Calculated properties

When KRbSiF2Cl4 in Cm, #8 is calculated with BLYP (remark: doubtful: it includes the strain energy of another functional's geometry), the E_mix (ref. Rb2SiF2Cl4 and K2SiF2Cl4, both C2/m) is 2.265 meV/atom.